We ran PET-OMat-S+D3(BJ) (machine-learned potential) on monoclinic ordered SiTe1.5S0.5 (Cm) (remark: doubtful: the cell and its end members may not have kept one structure) and found that its mixing enthalpy with respect to Ibam SiS2 and Ibam SiTe2 is 30.78 meV per atom.